Calculated properties

kesterite-type Cu2ZnSnS4 / GGA-PBE (remark: doubtful: the gap is so narrow that the bands may be crossed or inverted) / theoretical energy gap: 0.07 eV